Calculated properties

[DFT-PBE] Zn6S5Se (#8), antimony dopant on a sulfur site (Sb_S) (site 1 of 5), 1 in 10: substitutional energy = 2.96 eV
[PET-OMat-S (machine-learned potential)] B2NP (#160), gallium dopant on a boron site (Ga_B) (next to 1 N), 1 in 26: substitutional energy = 4.28 eV
[DFT-r2SCAN] yttrium tantalum carbide YTaC2 (#166), hafnium dopant on a tantalum site (Hf_Ta), 1 in 7: substitutional energy = -0.04 eV
[DFT-PBE] K2O (P-3), N substituting for O (6-fold site), 1 in 9 (remark: doubtful): substitutional energy = 5.13 eV
[DFT-PBEsol] Ga6AsN5 (#157), silicon dopant on a gallium site (Si_Ga) (site 2 of 3), 1 in 18 (remark: doubtful: it includes the strain energy of another functional's geometry): substitutional energy = 0.13 eV
[DFT-r2SCAN] ordered Hf0.6Ti0.4N (#12), phosphorus dopant on a nitrogen site (P_N) (site 1 of 3), 1 in 15 (remark: doubtful: it includes the strain energy of another functional's geometry): substitutional energy = 3.33 eV
[DFT-r2SCAN] zinc gallate (#141), indium dopant on a zinc site (In_Zn), 1 in 4 (remark: doubtful: it includes the strain energy of another functional's geometry): substitutional energy = 1.83 eV
[DFT-PBE] ordered AlP0.75As0.25 (#38), tellurium dopant on an arsenic site (Te_As), under -1.2% of biaxial strain in the (001) plane, 1 in 4 (remark: doubtful: it includes the strain energy of another functional's geometry): substitutional energy = 1.31 eV
[SevenNet-l3i5+D3(BJ) (machine-learned potential)] ordered MoS0.5Se1.5 (#187), phosphorus dopant on a sulfur site (P_S), 1 in 6: substitutional energy = 0.97 eV
[PBE+D3(BJ)] ordered Sn0.5Ge0.25Si0.25 (#160), indium dopant on a tin site (In_Sn) (next to 1 Ge and 3 Si), 1 in 14 (remark: doubtful: it includes the strain energy of another functional's geometry): substitutional energy = 0.36 eV
[DFT-PBEsol] Nb2CN (R-3m), Bi substituting for Nb, 1 in 14 (remark: doubtful: it includes the strain energy of another functional's geometry): substitutional energy = 6.97 eV
[SevenNet-0 (machine-learned potential)] tantalum niobium oxide TaNbO5 (#10), nitrogen dopant on an oxygen site (N_O) (site 2 of 6), 1 in 20: substitutional energy = 4.75 eV